Computed values

Within PBEsol, anosovite-type Ta₃N₅ (-3% uniaxial deformation along [100]) is found to have an average electron effective mass of 0.39 m₀.

Within PBEsol, LuGe₃O₆H₃ (R3m) is found to have an average electron effective mass of 0.81 m₀.

Within rev-vdW-DF2, S (P-1) (pressure: 1.5 GPa) (remark: doubtful) is found to have an average electron effective mass of 0.82 m₀.

K₄Cu₂AsSb (Amm2) (uniaxial strain ∥ [100]: -3%, transverse dimensions constant) was studied in r²SCAN, where its average electron effective mass equals 0.39 m₀.

Within PBEsol, Pb₂ZrO₆ (P-3m1) (remark: doubtful: the gap is so narrow that the bands may be inverted) is found to have an average electron effective mass of 0.18 m₀.

LiCa2AgCl6 (R3) was studied in LDA, where its average electron effective mass equals 0.46 m₀.

Within r²SCAN, Cs4Li3AgTi2Te8 (C2) is found to have an average electron effective mass of 2.04 m₀.

Be3N2 (P63/mmc) (+1.5% biaxial strain in the (0001) plane) was studied in r²SCAN, where its average electron effective mass equals 0.35 m₀.

kesterite Cu₂ZnSiS₄ (I-4) (in the Cu₂ZnGeS₄ lattice) was studied in AM05, where its average electron effective mass equals 0.20 m₀.

Within optB88-vdW, NaYSSe (R3m) is found to have an average electron effective mass of 0.55 m₀.

RbPbCl3 (R-3c) (on the lattice of RbPbBr3) was studied in LDA, where its average electron effective mass equals 0.49 m₀.

Within GLLB-SC, Ba₂AlGaSn₂H₂ (P3m1) is found to have an average electron effective mass of 0.06 m₀.

Mg₃ZnPb₂S₄Se₂ (P1) (ε_biax = +1.5% in the (001) plane, all other strains zero) was studied in r²SCAN, where its average electron effective mass equals 0.60 m₀.

Within PBEsol, Zn₃STe₂ (P3m1) (-0.5% uniaxial deformation along [1-100]) (remark: doubtful: the gap is so narrow that the bands may be inverted) is found to have an average electron effective mass of 0.11 m₀.

Within r2SCAN+D3(BJ), C₂₀H₂₀S₂ (P-1) (pressure: 2 GPa) (remark: doubtful: two programs disagree under rVV10) is found to have an average electron effective mass of 2.27 m₀.

Within v2-sregTM, NaO2I (C2/c) is found to have an average electron effective mass of 0.53 m₀.

Within PBEsol, AgScSe₂ (P4₂/m) is found to have an average electron effective mass of 1.16 m₀.

SrBi₂O₆ (P-31m) (pressure: 7.5 GPa) was studied in r²SCAN, where its average electron effective mass equals 0.39 m₀.

Within PBEsol, LiS (P6₃/mmc) (+3% (0001) biaxial strain) is found to have an average electron effective mass of 0.64 m₀.

C6Br2N4S2 (P21/c) (at 6 GPa) was studied in rVV10, where its average electron effective mass equals 1.26 m₀.

Cs₃SbF₆ (R3) was studied in MS-PBEl (remark: doubtful), where its average electron effective mass equals 1.47 m₀.

Within PBEsol, CsY₂TlTe₄ (P-6m2) (ε_biax = +2.4% in the (0001) plane, all other strains zero) is found to have an average electron effective mass of 0.52 m₀.

CS2 (P42/mnm) was studied in HSE06+D3, where its average electron effective mass equals 1.53 m₀.

C₁₈H₁₆Cl₂N₄O₂Se₂ (P-1) was studied in MGGAC (remark: doubtful), where its average electron effective mass equals 2.51 m₀.

Within r²SCAN, In₂ScB₂N₅ (R3m) (in the In₂GaB₂N₅ lattice) is found to have an average electron effective mass of 0.30 m₀.

Bi₃SbS₂Te₄ (R3m) was studied in r2SCAN+D3(BJ), where its average electron effective mass equals 0.18 m₀.

Within PBEsol, In2PbZnCl6 (R-3) (on the lattice of In2PbMnCl6) is found to have an average electron effective mass of 0.45 m₀.

Within PBEsol, ScPb₂TaO₆ (P2₁/c) is found to have an average electron effective mass of 0.36 m₀.

Within GLLB-SC, MgBeGe₂P₄ (I-4) (remark: doubtful) is found to have an average electron effective mass of 0.48 m₀.

Within HISS, C₂H₆S₂ (P2₁2₁2₁) (+4.5% shear, axes [100] and [010]) is found to have an average electron effective mass of 1.38 m₀.

ilmenite-type ZnTiO₃ (R-3) (-1% uniaxial deformation along [0001]) was studied in LDA, where its average electron effective mass equals 3.19 m₀.

Within PBEsol, LaYO₃ (R-3) is found to have an average electron effective mass of 0.57 m₀.